When the reaction MoCl5 → MoCl4* + Cl* at a full inhibitor layer of butylphosphonic acid (bound by BuPO3H2 + OH* → PC4H10O3* + H2O; 4.5 per nm²), less one molecule per cell, on hydroxylated m-ZrO₂(-111) with 4.5 bridging OH/nm² (1.33 nm² cell) is calculated with optB88-vdW//r²SCAN+rVV10 (remark: not checked against measurements; an unconfirmed saddle; the reference layer relaxed to a lower form), the transition-state energy relative to the separated reactants is 0.78 eV, the Ea from the adsorbed state is 1.69 eV and the shift of the transition-state energy by the inhibitor, inhibited less uninhibited surface, each at its best site is 3.50 eV.
When randomly placed Al atoms on Rh sites in RhAl (Pm-3m) (6.1 per 100 lattice sites, or 12% of the Rh sites) is calculated with r²SCAN on PBEsol geometries, the DOS at EF is 0.36 states/(eV atom).
We ran r²SCAN+rVV10 on 4H-SiC(0001), with one H on each top Si atom, after replacing 12.2 H per nm² by F (0.98 nm² cell) (remark: a rebuilt layer, which a real surface needn't reach; on the hexagonally stacked one of this polytype's two terraces) and found that its total number of ruptured back bonds in the cell is 12.
When AlMe2(OiPr) adsorbed on fluorinated β-Ga2O3(010), with 2.9 terminal F and 8.7 bridging F per nm² (coverage 0.73 per nm², intact) is calculated with r²SCAN+rVV10 (remark: the surface is metastable, as it has a lower form; at best metastable, as a reacted form is lower in r2SCAN+rVV10; a bond of the surface opens), the shortest bond from adsorbate O to surface Ga is 1.90 Å, the shortest bond from adsorbate Al to surface F is 1.79 Å, the largest Δd(Al-O) on adsorption is 0.161 Å, the largest Δd(C-O) on adsorption is 0.084 Å and the largest Δd(Al-C) on adsorption is 0.032 Å.